PBEsol on rescaled r2SCAN geometries gives one helium atom introduced into the amorphous Ta2N structure (in one cell, at the highest saddle of the easiest endless path, with nearby atoms Ta 1.91, Ta 1.95, N 2.13, Ta 2.21 Å away, without zero-point energy) (remark: not checked against measurements; a cell of the glass isn't fully settled; the settled glass's own saddles weren't calculated, which makes the barrier unsure; for H in metallic glasses such barriers are mostly above the measured ones; a learned potential made the glass) an activation energy of permeation (per atom, from He gas) of 4.00 eV and an activation energy of diffusion of 2.78 eV. PBEsol on rescaled r2SCAN geometries predicts that an extra Cl atom in amorphous Al60Ti40 (mean over cells, without zero-point energy) (remark: not checked against measurements; the chain of hops may not join up in DFT; for H in metallic glasses such barriers are mostly above the measured ones; a learned potential made the glass) has an activation energy of permeation (per atom, from Cl2 gas) of 1.18 eV. RPBE on rescaled r2SCAN geometries predicts that one carbon atom introduced into the amorphous Ti42C17N41 structure (one amorphous cell, bottleneck saddle of the minimum-barrier percolation path, N 1.37 Å, Ti 2.12 Å, Ti 2.16 Å, Ti 2.68 Å nearby, zero-point energy excluded) (remark: not checked against measurements; one hop may have a higher saddle; an unconverged hop may be higher; exchange with the host's own atoms wasn't searched, and may be easier; for H in metallic glasses such barriers are mostly above the measured ones; a learned potential made the glass) has an activation energy of permeation (per atom, from diamond) of 2.94 eV. RPBE on rescaled r2SCAN geometries predicts that one carbon atom introduced into the amorphous Ta50Si20N30 structure (in one cell, at the highest saddle of the easiest endless path, with nearby atoms Si 1.89, Si 1.90, Ta 2.12, Ta 2.17, Ta 2.34 Å away, without zero-point energy) (remark: not checked against measurements; for H in metallic glasses such barriers are mostly above the measured ones; a learned potential made the glass) has an activation energy of permeation (per atom, from diamond) of 2.00 eV. RPBE on rescaled r2SCAN geometries predicts that one boron atom introduced into the amorphous Ti42Si8N50 structure (averaged over supercells, no ZPE correction) (remark: not checked against measurements; a cell of the glass isn't fully settled; the settled glass's own saddles weren't calculated, which makes the barrier unsure; an unconverged hop may be higher; for H in metallic glasses such barriers are mostly above the measured ones; a learned potential made the glass) has an activation energy of permeation (per atom, from α-rhombohedral B) of 2.02 eV. RPBE on rescaled r2SCAN geometries predicts that one boron atom introduced into the amorphous TiSi structure (in one cell, at the highest saddle of the easiest endless path, with nearby atoms Si 1.96, Ti 2.06, Ti 2.21, Ti 2.28, Ti 2.33 Å away, without zero-point energy) (remark: not checked against measurements; the chain of hops may not join up in DFT; for H in metallic glasses such barriers are mostly above the measured ones; a learned potential made the glass) has an activation energy of permeation (per atom, from α-rhombohedral B) of 1.46 eV and an activation energy of diffusion of 2.03 eV. DFT-r2SCAN predicts that an extra Br atom in amorphous TiSi (in one cell, at the highest saddle of the easiest endless path, with nearby atoms Ti 2.43, Si 2.53, Ti 2.64, Si 2.68, Ti 2.79, Ti 2.80, Ti 2.82 Å away, without zero-point energy) (remark: not checked against measurements; for H in metallic glasses such barriers are mostly above the measured ones; a learned potential made the glass) has an activation energy of permeation (per atom, from Br2 gas) of 3.58 eV. DFT-r2SCAN predicts that one carbon atom introduced into the amorphous Ti35Si22N43 structure (averaged over supercells, no ZPE correction) (remark: not checked against measurements; a cell of the glass isn't fully settled; the settled glass's own saddles weren't calculated, which makes the barrier unsure; for H in metallic glasses such barriers are mostly above the measured ones; a learned potential made the glass) has an activation energy of permeation (per atom, from diamond) of 2.33 eV. DFT-r2SCAN predicts that one oxygen atom introduced into the amorphous Ta39Al14N47 structure (one simulation cell, highest-energy saddle on the lowest-barrier system-spanning path, near neighbours Ta 2.01, 2.03, 2.11, 2.45 Å, without ZPE) (remark: not checked against measurements; a lower path may have been missed; for H in metallic glasses such barriers are mostly above the measured ones; a learned potential made the glass) has an activation energy of permeation (per atom, from triplet O2 gas) of -1.57 eV. PBEsol on rescaled r2SCAN geometries predicts that one oxygen atom introduced into the amorphous Zr41Si11N48 structure (one cell, highest-energy saddle of the lowest-barrier percolating path, nearby atoms: Zr 2.04 Å, Zr 2.06 Å, Si 2.36 Å, ZPE omitted) (remark: not checked against measurements; for H in metallic glasses such barriers are mostly above the measured ones; a learned potential made the glass) has an activation energy of permeation (per atom, from triplet O2 gas) of -2.46 eV. RPBE on rescaled r2SCAN geometries gives one oxygen atom introduced into the amorphous Ti38B25N37 structure (highest transition state along the easiest infinite diffusion path in a single cell, Ti neighbor distances 1.82/1.85/1.91 Å, no ZPVE) (remark: not checked against measurements; for H in metallic glasses such barriers are mostly above the measured ones; a learned potential made the glass) an activation energy of permeation (per atom, from triplet O2 gas) of -0.58 eV. DFT-r2SCAN predicts that an extra O atom in amorphous NbN (mean over cells, without zero-point energy) (remark: not checked against measurements; a cell of the glass isn't fully settled; the settled glass's own saddles weren't calculated, which makes the barrier unsure; for H in metallic glasses such barriers are mostly above the measured ones; a learned potential made the glass) has an activation energy of permeation (per atom, from triplet O2 gas) of -1.46 eV. DFT-r2SCAN predicts that one oxygen atom introduced into the amorphous ZrB2 structure (averaged over supercells, no ZPE correction) (remark: not checked against measurements; a cell of the glass isn't fully settled; the settled glass's own saddles weren't calculated, which makes the barrier unsure; for H in metallic glasses such barriers are mostly above the measured ones; a learned potential made the glass) has an activation energy of permeation (per atom, from triplet O2 gas) of -1.32 eV. RPBE on rescaled r2SCAN geometries predicts that one helium atom introduced into the amorphous Ti35Si22N43 structure (in one cell, at the highest saddle of the easiest endless path, with nearby atoms N 1.99, Ti 1.99, N 2.03, Ti 2.30, Ti 2.43 Å away, without zero-point energy) (remark: not checked against measurements; for H in metallic glasses such barriers are mostly above the measured ones; a learned potential made the glass) has an activation energy of permeation (per atom, from He gas) of 2.76 eV. RPBE on rescaled r2SCAN geometries predicts that an extra O atom in amorphous W2N (in one cell, at the highest saddle of the easiest endless path, with nearby atoms W 1.92, W 1.94, W 2.19, W 2.23 Å away, without zero-point energy) (remark: not checked against measurements; a cell of the glass isn't fully settled; the settled glass's own saddles weren't calculated, which makes the barrier unsure; for H in metallic glasses such barriers are mostly above the measured ones; a learned potential made the glass) has an activation energy of permeation (per atom, from triplet O2 gas) of 0.30 eV. DFT-r2SCAN predicts that one carbon atom introduced into the amorphous TaC structure (one amorphous cell, bottleneck saddle of the minimum-barrier percolation path, C 1.39 Å, Ta 2.02 Å, Ta 2.05 Å, Ta 2.31 Å nearby, zero-point energy excluded) (remark: not checked against measurements; exchange with the host's own atoms wasn't searched, and may be easier; for H in metallic glasses such barriers are mostly above the measured ones; a learned potential made the glass) has an activation energy of permeation (per atom, from diamond) of 2.83 eV and an activation energy of diffusion of 2.91 eV.